Computed values

[ωB97M-V//ωB97X-D3(BJ)] gaseous Fe(CO)3(OH2), name: aquatricarbonyliron (remark: not checked against measurements; unsure, as CCSD(T) disagrees; the double hybrid and the other functionals disagree; a ground state's spin is unsure): vertical detachment energy of the anion (weakly bound fragments) = 2.31 eV
[CCSD(T)//ωB97X-D3(BJ)] gaseous Ru(CO)(PMe3), name: carbonyl(trimethylphosphine)ruthenium (remark: not checked against measurements; spin-contaminated): anion vertical electron detachment energy (VEDE) = 0.98 eV
[CCSD(T)//ωB97X-D3(BJ)] gaseous TiF4(NCMe), name: (acetonitrile)tetrafluorotitanium (remark: not checked against measurements; a large triples correction): vertical detachment energy of the anion (weakly bound fragments) = 3.13 eV